Calculated properties

hydroxylated alpha-Al2O3 (0001) surface with 15.3 bridging OH groups per square nanometre, reaction O-H* + Fe(iPr-amd)2 → O-Fe(iPr-amd)* + HiPr-amd (first ligand exchange; iPr-amd = N,N'-diisopropylacetamidinato), 1.37 nm² slab cell; r²SCAN+rVV10; length of the new Fe-O bond in the product: 1.85 Å